Computed values

According to Hartree-Fock, triclinic Ni$_2$Br$_3$Cl (space group P1) (remark: doubtful: it includes the strain energy of another functional's geometry) has an alloy formation enthalpy from the P21/c parent compounds NiCl$_2$ and NiBr$_2$ of 1.833 meV/atom.